Computed values

| Compound | Symmetry | System | Method | Remark | Result |
|---|---|---|---|---|---|
| Ba2AgO2F | R-3m | - | HSE06 | - | elastic stiffness constant C33 58.33 GPa; elastic stiffness constant C44 12.11 GPa; ν_H 0.372; longitudinal acoustic velocity (polycrystalline average) 3.549 km/s; aggregate shear-wave velocity V_S 1.603 km/s; Debye temperature from elastic wave velocities 189.7 K |
| Sc2YAl2N5 | R-3m, No. 166 | - | r2SCAN | - | calculated band gap 0.83 eV |
| Ba2AuO2F | R-3m, No. 166 | - | PBEsol | - | static dielectric constant 13.8 |
| Hg4Cu | I4/mmm, No. 139 | - | LDA | - | volume per atom 19.5 Å³ per atom |
| TlHfS2Cl | P21/m, No. 11 | under uniaxial strain of +1.5% in the [010] direction | OFR2 | - | volume per atom 25.6 Å³ per atom |
| Ga2AlIn4P7 | Imm2, No. 44 | - | HSE06 | - | volume per atom 23.3 Å³ per atom |
| CaTa2O6 | P4/mmm | - | HSE06 | without LO-TO splitting | ω_max(Γ) 934 cm-1 |
| HfZrSnS6 | P312 | - | r²SCAN+D3(BJ) | - | lowest Γ-point phonon frequency excluding acoustic modes (imaginary reported as negative) 46.72 cm-1 |
| CsNdS2 | P63/mmc, No. 194 | biaxially strained by -1.5% in the (0001) plane | PBEsol | - | volume per atom 29.0 Å³ per atom |
| Zr2N2Te | P63/mmc | -2% biaxial strain in the (0001) plane | PBEsol | - | lowest Γ-point phonon frequency excluding acoustic modes (imaginary reported as negative) 69.71 cm-1 |
| ordered Cd0.25Zn0.75Se | R3m, No. 160 | - | BLYP | - | volume per atom 26.1 Å³ per atom |
| Be3Zn3S5Se | P3m1, No. 156 | biaxially strained by -1% in the (0001) plane | r²SCAN+D3(BJ) | - | one-third of the trace of the high-frequency dielectric tensor 5.350; static refractive index n(0) averaged over directions 2.313; birefringence (n_e − n_o) 0.046 |
| α-As2Te3 | - | under uniaxial strain of -3% in the [001] direction | r²SCAN+D3(BJ) | - | lowest Γ-point phonon frequency excluding acoustic modes (imaginary reported as negative) 42.21 cm-1 |
| CrB-type YGe | Cmcm, No. 63 | biaxially strained by +0.8% in the (001) plane | HSE06 | - | density of states N(E) averaged over approximately E_F ± 0.2 eV 0.387 states/eV per atom; ⟨v_F⟩ 5.787 10⁵ m/s; elastic strain energy 1.791 meV/atom; mean in-plane stress σ_∥ (positive = tensile) 1.476 GPa |
| Ba2Mg3O5 | Immm, No. 71 | - | HSE06 | - | calculated band gap 3.04 eV |
| Zn4SeS2Te | Cm | +3.6% uniaxial strain along [100], other dimensions held | r²SCAN+D4 | - | elastic strain energy 10.01 meV/atom; uniaxial normal stress (compression negative) 3.899 GPa |